DFT results

Compound, Symmetry, Case, Method, Remark, Result
InAl3P4, Pmm2, -, DFT-PBEsol, -, θD^el 439.6 K
MnPt2Cu6, C2/m, -, DFT-r2SCAN, not the ground state, net magnetic moment μ 0.47 μ_B/atom
(100) orthorhombic CaNbBi2O8 surface, Cmmm, film thickness 10.4 Å, DFT-HSE06, -, WF 7.00 eV
AgBrCl, -, "neutral Ag vacancy in a sheet, 36-atom cell, from the pure elements", DFT-r2SCAN, -, defect formation energy 1.69 eV
Y3Ag2Ga, C2/m, -, PET-OMAD-S (machine-learned potential), -, bulk modulus B0 69 GPa
rhombohedral In4PAs3, R-3m, -, MACE-MPA-0 (machine-learned potential), -, bulk modulus B0 66 GPa
monoclinic Cd2Si2PAs3, C2, "germanium replacing phosphorus, 1 in every 4 substituted", DFT-PBEsol, -, substitutional energy 1.34 eV
orthorhombic Ti2V4Pd3, Fmm2, -, r2SCAN+SOC, -, density of states within about 0.4 eV of the Fermi energy 1.318 states/eV per atom
orthorhombic aluminium, Immm, "substitutional iridium dopant, 1 in every 48 substituted", DFT-PBEsol, -, a 2.849 Å; b lattice parameter 2.837 Å; unit-cell parameter c 3.955 Å; average bond length at the dopant site (12 nearest neighbors) 2.757 Å; per-atom volume change ΔV/V0 -1.123 %
trigonal Ru3PtNi3Ge4, P3m1, -, SOGGA, -, density of states within about 0.4 eV of the Fermi energy 0.738 states/eV per atom
monoclinic Sr3Cu9Al2, C2/m, "iron replacing copper (4-fold site), 1 in every 18 substituted", DFT-PBEsol, -, density of states within about 0.4 eV of the Fermi energy 0.483 states/eV per atom; spin polarisation near the Fermi level -11.09 %; largest atomic spin magnetic moment 2.277 μ_B
rhombohedral Mg4Ta3TiN8, R-3m, -, MS1, -, density of states within about 0.4 eV of the Fermi energy 0.259 states/eV per atom
(10-11) trigonal Pt3Ag2 surface, P-3m1, film thickness 9.4 Å, PET-MAD-S 1.6 (machine-learned potential), -, surface energy 1.54 J/m²
(101) tetragonal BaMg2Bi2 surface, I4/mmm, film thickness 4.4 Å, HISS, -, conduction band minimum below the vacuum level 2.99 eV
IrPt2S6, C2/m, "sheet, 2 layers", rVV10, -, WF 6.14 eV
tetragonal TiNb2Sb, P42/mmc, "lead replacing antimony, 1 in every 8 substituted", optPBE-vdW, doubtful: it includes the strain energy of another functional's geometry, substitutional energy 1.38 eV
monoclinic ScHf5N6, C2/m, "neutral scandium-on-hafnium antisite defect (site 1 of 3), 36 atoms per supercell", DFT-HSE06, -, density of states within about 0.4 eV of the Fermi energy 0.246 states/eV per atom
tetragonal RuPtNi2Al4, P4mm, -, DFT-PBEsol, without LO-TO splitting, top zone-centre optical mode 408 cm^-1
tetragonal W3P, I-42m, "selenium replacing phosphorus, doped with 12.5% selenium", DFT-r2SCAN, -, a 9.847 Å; unit-cell parameter c 4.842 Å; average bond length at the dopant site (8 nearest neighbors) 2.544 Å; per-atom volume change ΔV/V0 0.887 %
BaHfSe3, Cmcm, "(001) surface, 5.2 Å film", DFT-PBEsol, -, conduction band minimum below the vacuum level 3.54 eV
(10-10) trigonal TaW4Mo surface, P-3m1, film thickness 11.7 Å, DFT-PBEsol, -, density of states within about 0.2 eV of the Fermi energy 0.672 states/eV per atom
(110) tetragonal ZrPbO4 surface, I41/a, film thickness 5.5 Å, SOGGA, doubtful: it includes the strain energy of another functional's geometry, surface energy 1.30 J/m²
(10-11) rhombohedral Pt2Au3 surface, R-3m, film thickness 4.9 Å, DFT-r2SCAN, -, surface energy 1.30 J/m²
Y4PtAl3, Pmm2, "neutral Pt vacancy, 32-atom cell, from the pure elements", DFT-HSE06, doubtful: it includes the strain energy of another functional's geometry, defect formation energy 3.56 eV